Formula	Space group	Theory	Volume [Å³/atom]
Y3RhGa3Si2	P-62m	HSEsol	18.5